At the PBEsol level, rhombohedral intermetallic Ni4Zn(10-11) surface in R-3m (8.6 Å thick film) shows a net magnetic moment μ of 0.38 μB/atom.